DFT results

ordered In0.5Al0.25Ga0.25Se (space group P1)
functional: r2SCAN meta-GGA
calculated Eg: 1.2 eV

Y6Ge3Se2S (space group C2/m), +1.5% biaxial strain in the (001) plane
functional: vdW-DF-cx
calculated Eg: 0.0 eV